r²SCAN+rVV10 predicts that the reaction OH* + N2H4 → NHNH2* + H2O (surface group's replacement) on hydroxylated anatase TiO2(001) surface with a terminal OH density of 4.7 nm⁻² (1.28 nm² cell) has a Bader partial charge of the reacting titanium atom at the transition state of 2.24 e, a Bader partial charge of the reacting oxygen atom at the transition state of -1.24 e, a Bader partial charge of the reacting nitrogen atom at the transition state of -0.80 e and a Bader partial charge of the reacting hydrogen atom at the transition state of 0.60 e.